With HSE06, we obtain for orthorhombic WK3F8 (Cmc21, orthorhombic) a calculated band gap of 2.04 eV.

With r2SCAN, we obtain for trigonal ordered Ba1.5Ca0.5GeO4 (P-3m1, trigonal) a hole mass (in the ab plane) of 15 m_e and a hole mass (along c) of 3.6 m_e.